Calculated properties

detailed balance with unit sticking on r2SCAN+rVV10//rev-vdW-DF2 run on Si2Cl6 adsorbed on the Si-terminated TiSi(210) surface (b < c < a) (remark: the same calculation in rev-vdW-DF2 missed its lab check on binding energies) finished: log10 k_des (s⁻¹) at 200 °C = 7.5, log10 k_des (s⁻¹) at 300 °C = 9.1, log10 k_des (s⁻¹) at 400 °C = 10.2
detailed balance with unit sticking on optB88-vdW//rev-vdW-DF2 run on SiH2Cl2 on the Si-terminated (111) surface of CoSi2 (remark: the same calculation in rev-vdW-DF2 missed its lab check on binding energies) finished: log10 k_des (s⁻¹) at 200 °C = 11.6, log10 k_des (s⁻¹) at 300 °C = 12.2, log10 k_des (s⁻¹) at 400 °C = 12.6
detailed balance with unit sticking on optB88-vdW//rev-vdW-DF2 run on SiF3CH3 on Si-terminated h-MoSi2(10-11) (remark: the same calculation in rev-vdW-DF2 missed its lab check on binding energies) finished: log10 k_des (s⁻¹) at 200 °C = 11.7, log10 k_des (s⁻¹) at 300 °C = 12.3, log10 k_des (s⁻¹) at 400 °C = 12.6
detailed balance with unit sticking on RPBE//rev-vdW-DF2 run on Cl* on Ru(0001) (remark: the same calculation in rev-vdW-DF2 missed its lab check on binding energies) finished: log10 k_des (s⁻¹) at 200 °C = -21.2, log10 k_des (s⁻¹) at 300 °C = -15.0, log10 k_des (s⁻¹) at 400 °C = -10.6